Calculated properties

| crystal | space group | system | experiment | method | remark | result |
|---|---|---|---|---|---|---|
| SnCdSe2 | #115 | - | - | DFT (PBEsol) | - | enthalpy of formation -0.3 eV/atom |
| NbTaCs2O6 | #25 | -3.6% isotropic strain within the (001) plane | - | DFT (PBE) | doubtful | directionally averaged hole effective mass (harmonic mean) 1.544 m_0 |
| CaMgAsI | Pmm2 | +1% biaxial strain in the (001) plane | - | PBE+D3(BJ) | - | V/N 36 Å³ per atom |
| Li4TeO5 | #2 | - | - | DFT (PBE) | - | CBM effective mass 0.65 m_0 |
| tetragonal lead titanate | - | - | - | B3LYP | - | computed lowest direct bandgap 3.840 eV |
| Pb3Se2Te | #15 | -2.4% (100) biaxial strain, out-of-plane dimension fixed | - | DFT (PBE) | - | mean distance to the closest neighbouring atom 3.072 Å; minimum distance from Te to its nearest neighbors 3.173 Å; largest Te–ligand distance in the first coordination shell 3.211 Å |
| SnZrS4 | - | ultrathin sheet, same cell size and shape as TiSnS4 | - | DFT (PBEsol) | - | workfunction 6.3 eV |
| PtHfS2Te2 | - | ultrathin sheet, uniaxial strain εxx = +0.75%, x ∥ shortest lattice vector | - | DFT (PBEsol) | doubtful | density of states within about 0.2 eV of the Fermi energy 0.285 states/eV per atom |
| PbLi2Si | #194 | external pressure of 2 GPa | - | PET-MAD-S 1.6 (machine-learned potential) | - | V/N 21 Å³ per atom |
| LaCa3Ge8 | #115 | +1% isotropic strain within the (100) plane | - | DFT (PBE) | - | density of states within about 0.4 eV of the Fermi energy 0.350 states/eV per atom; strain energy per atom 1.045 meV per atom; mean in-plane stress σ∥ (positive = tensile) 0.562 GPa |
| CuPt-ordered InGaAs2 | R3m | -1.5% biaxial strain in the (0001) plane | - | DFT (PBEsol) | - | softest optical mode frequency at q = 0 (negative if unstable) 46.11 cm-1 |
| Sc2SnTe4 | - | ultrathin sheet | - | DFT-LDA | - | EA 4.8 eV |
| MoS2 (molybdenum disulfide) | - | ultrathin sheet, uniaxial strain εxx = -1%, x ∥ shortest lattice vector | - | GFN1-xTB (tight binding) | - | softest optical mode frequency at q = 0 (negative if unstable) 241.8 cm-1 |
| Zr2LaKO6 | #44 | - | - | r2SCAN meta-GGA | doubtful: it includes the strain energy of another functional's geometry | energy relative to the Pmma phase 33.64 meV per atom |
| GaBN2 | #156 | - | - | DFT (PBEsol) | - | elastic stiffness c13 108.3 GPa; elastic stiffness c33 688.3 GPa; elastic stiffness c44 127.2 GPa; Poisson's ratio (Hill) 0.263; empirically predicted hardness HV 20.86 GPa; aggregate compressional wave velocity VP 9.034 km/s |
| CsBi2 | Fd-3m | - | a = 9.746 Å (C15) | DFT (PBEsol) | - | mass density 8.172 g/cm3; mean distance to the closest neighbouring atom 3.604 Å; cell length a 9.639 Å; ⟨dNN⟩ (Cs site, 16-fold coordination) 4.040 Å |
| AlFeLa2O6 | #123 | - | - | r2SCAN meta-GGA | - | density of states within about 0.2 eV of the Fermi energy 0.232 states/eV per atom; electron spin polarization in an energy window around EF -52.60 % |
| BiSeS | #12 | - | - | optB88-vdW | - | enthalpy of formation -0.4 eV/atom |
| Ba2PbSnO6 | Fm-3m | - | - | DFT (PBEsol) | - | softest optical mode frequency at q = 0 (negative if unstable) -130.2 cm-1 |
| PtAu | P-6m2 | -1% uniaxial strain along [0001] | - | WC | - | density of states within about 0.2 eV of the Fermi energy 0.535 states/eV per atom; average Fermi velocity 6.950 10⁵ m/s |
| AuCuSn2 | P3m1 | -3.6% biaxial strain in the (0001) plane, other dimensions held | - | r2SCAN+D3(BJ) | - | computed band gap Eg 0.0 eV |
| ReNiS4 | #10 | - | - | PET-OMat-S (machine-learned potential) | doubtful: it relaxed to a cell whose proportions differ from the given one's by over 8% | Hill-averaged shear modulus GH 56.24 GPa; VRH-averaged elastic modulus E 146.2 GPa |
| Mn3O4 (manganese(II,III) oxide) | #216 | - | - | CHGNet 0.3.0 (machine-learned potential) | - | softest optical mode frequency at q = 0 (negative if unstable) -451.2 cm-1 |
| Ru2WTi | #123 | -1.5% isotropic strain within the (001) plane | - | DFT (PBE) | - | density of states within about 0.2 eV of the Fermi energy 0.717 states/eV per atom; average Fermi velocity 4.697 10⁵ m/s; mean in-plane stress σ∥ (positive = tensile) -5.420 GPa |